Compound & System & Method & Remark & Co 2p3/2 chemical shift referenced to the substrate's own Co 2p3/2 line [eV] \\
\hline
bare Co(0001) slab & surface Co atom (bonded to H and 9 Co, and to Ge of the adsorbate; 0.1 Å above the adsorbate-free surface's top heavy atom; one of 3 alike) beside reacted GeH4 (split into GeH (on Co) and 3 × H (on Co)), 1.19 nm⁻² coverage & RPBE ΔSCF on r2SCAN+rVV10 geometries & its lab check passed, but had no case like this; other products may be lower; about the mean of a spin-split line & -0.10 \\